* monoclinic hafnium oxide, O monovacancy, ground-state structure at each charge state q: DFT-HSE06 (remark: not checked against measurements) lowest eigenvalue of the elastic dipole tensor in charge state 0 (positive for lattice expansion) -2.5 eV, intermediate eigenvalue of the elastic dipole tensor in charge state 0 (positive for lattice expansion) -1.4 eV, largest principal value of the elastic dipole tensor in charge state 0 (positive for lattice expansion) -1.0 eV
* wurtzite aluminum nitride, interstitial N paired with a B-on-Al substitution, ground-state structure at each charge state q: DFT-r2SCAN (remark: not checked against measurements) lowest eigenvalue of the elastic dipole tensor in charge state 0 (positive for lattice expansion) -6.5 eV, intermediate eigenvalue of the elastic dipole tensor in charge state 0 (positive for lattice expansion) -5.2 eV, largest principal value of the elastic dipole tensor in charge state 0 (positive for lattice expansion) 13.3 eV
* α-quartz silica, interstitial H atom paired with a F-on-O substitution, ground-state structure at each charge state q: DFT-r2SCAN (remark: the pair may not be bound; not checked against measurements) lowest of the three principal elastic dipole components, charge +2, Fermi level pinned to the VBM (positive = lattice dilation) -4.1 eV, second-largest principal value of the elastic dipole tensor Pij at q = +2 with the Fermi level at the valence band edge (positive sign for expansion) -3.1 eV, highest principal component of the elastic dipole tensor, P_max (charge state +2, Fermi level at the valence band maximum, positive for expansion of the host) 2.9 eV
* 4H-silicon carbide in P63mc, interstitial O atom paired with a B-on-Si substitution, ground-state structure at each charge state q: DFT-r2SCAN (remark: not checked against measurements) lowest eigenvalue of the elastic dipole tensor in charge state 0 (positive for lattice expansion) -3.6 eV, intermediate eigenvalue of the elastic dipole tensor in charge state 0 (positive for lattice expansion) 8.4 eV, largest principal value of the elastic dipole tensor in charge state 0 (positive for lattice expansion) 19.4 eV
* rutile GeO2 in P42/mnm, As on Ge's site next to interstitial H, in its lowest form at each charge: DD-r2SCAN (remark: the pair may not be bound; not checked against measurements) lowest of the three principal elastic dipole components, charge +2, Fermi level pinned to the VBM (positive = lattice dilation) 1.6 eV, second-largest principal value of the elastic dipole tensor Pij at q = +2 with the Fermi level at the valence band edge (positive sign for expansion) 2.5 eV, highest principal component of the elastic dipole tensor, P_max (charge state +2, Fermi level at the valence band maximum, positive for expansion of the host) 9.0 eV
* wurtzite gallium nitride, interstitial Li atom, ground-state structure at each charge state q: DFT-r2SCAN (remark: not checked against measurements) lowest of the three principal elastic dipole components, charge +1, Fermi level pinned to the VBM (positive = lattice dilation) 4.3 eV, second-largest principal value of the elastic dipole tensor Pij at q = +1 with the Fermi level at the valence band edge (positive sign for expansion) 7.6 eV, highest principal component of the elastic dipole tensor, P_max (charge state +1, Fermi level at the valence band maximum, positive for expansion of the host) 7.6 eV
* β-silicon nitride, Si-on-N antisite paired with an O-on-N substitution, ground-state structure at each charge state q: DFT-r2SCAN (remark: not checked against measurements) lowest of the three principal elastic dipole components, charge -2, Fermi level pinned to the VBM (positive = lattice dilation) 19.3 eV, second-largest principal value of the elastic dipole tensor Pij at q = -2 with the Fermi level at the valence band edge (positive sign for expansion) 27.3 eV, highest principal component of the elastic dipole tensor, P_max (charge state -2, Fermi level at the valence band maximum, positive for expansion of the host) 34.0 eV
* monoclinic gallium oxide, Na-on-Ga substitution, ground-state structure at each charge state q: HSEsol (remark: not checked against measurements) lowest of the three principal elastic dipole components, charge -2, Fermi level pinned to the VBM (positive = lattice dilation) 9.6 eV, second-largest principal value of the elastic dipole tensor Pij at q = -2 with the Fermi level at the valence band edge (positive sign for expansion) 10.6 eV, highest principal component of the elastic dipole tensor, P_max (charge state -2, Fermi level at the valence band maximum, positive for expansion of the host) 12.1 eV